Crystal & Case & Theory & Closest approach of the molecule's I to any surface W atom [angstrom] & Closest approach of the molecule's Hf to any surface W atom [angstrom] & Height of the precursor Hf atom above the topmost heavy atom of the undisturbed layer [angstrom] & Bader charge of the adsorbate [e] \\
\hline
bare (110) face of tungsten & HfI4 adsorbed on a full inhibitor layer of aniline (bound by aniline → C6H6N* + ½ H2; 2.7 per nm²), less one molecule per cell,, supercell area of 1.48 nm² & r²SCAN+rVV10 & 2.78 & 2.77 & 0.2 & -0.51 \\